crystal & space group & system & theory & remark & result \\
\hline
a-InGaZnO4 (cooling rate 3 K/ps) & - & O atom (bonded to 1 Ga and 3 Zn; 3.76 Å from the defect) at interstitial H (charge -1; as a hydroxyl; nearest metals In at 2.5 Å, In at 2.5 Å, In at 2.7 Å, Zn at 2.8 Å and Zn at 2.8 Å) & LAK on r2SCAN geometries & such values missed their lab check; a learned potential made the glass; it may ionize in a larger cell; metals trap two of the electrons, and in HSE06 such forms are almost never as stable as charge +1; includes a lasting rearrangement of the glass & ¹⁷O quadrupolar coupling constant C_Q 2.44 MHz \\
methylated amorphous SiO2 (a model of SiOCH), with 2.8 Si-CH3 and 1.4 OH per nm² & - & butanoic acid adsorbed, 1.45 nm² cell & transition-state theory on optB88-vdW//r2SCAN+rVV10 & not checked against measurements; one patch of a glass that a learned potential made; the slab may have a lower form & Arrhenius E_des for intact molecular desorption at 250 °C 1.02 eV; log10(k_des/s⁻¹) for molecular desorption at 150 °C 5.8; log10(k_des/s⁻¹) for molecular desorption at 250 °C 8.1; log10(k_des/s⁻¹) for molecular desorption at 350 °C 9.7; log10(k_des/s⁻¹) for molecular desorption at 450 °C 10.8 \\
surface reaction CNH2_ads → CNH_ads + H_ads on single-crystal Ru(10-15) & - & - & rev-vdW-DF2 & - & N-H separation at the saddle point for the dissociating bond 1.42 Å; imaginary frequency of the transition state (magnitude, rigid slab) 1235 1/cm; Bader charge on the adsorbate in the transition state (net) -0.64 e; ZPE(TS) − ZPE(reactant state) -0.18 eV \\
diamond cubic Si & #227 & Ag on a lattice site (AgSi), ground-state structure at each charge state q & hybrid DFT (HSE06) & the spin is unsure; it may have changed its form & ΔE_form (+1% strain, uniaxial stress ∥ [110], q = 0, most stable orientation) -82 meV \\
chlorinated (-111)-oriented slab of monoclinic HfO2 with 9.2 × 10¹⁴ chlorine atoms per cm² & - & ligand transfer Cl* + Al(CH3)3 → CH3* + AlCl(CH3)2, which hands CH3 to a top Hf atom (originally bonded to 4 O and 3 Cl), surface unit cell of 1.31 nm² & ωB97M-V//r2SCAN+rVV10 & not checked against measurements; includes the strain of a crowded layer & adsorption energy E_ads prior to reaction, with negative values for exothermic adsorption -0.65 eV \\